* substitutional germanium (Ge_In) with additional hydrogen near the a-Al2O3/a-In3GaZn2O8 heterointerface, within non-crystalline In3GaZn2O8, 2.3 Å from interface no. 1: HISS (remark: one site in one model; shallow levels aren't counted) stable defect charge from VBM to CBM of amorphous In3GaZn2O8 2 e
* interstitial H near the a-HfO2/a-In3GaZn2O8 interface, d = 3.0 Å from interface 1 into a-In3GaZn2O8, bonding: 1 O (q = +1), 1 Ga + 1 In (q = -1): r2SCAN (remark: one site in one model; shallow levels aren't counted) stable defect charge from VBM to CBM of amorphous In3GaZn2O8 1 e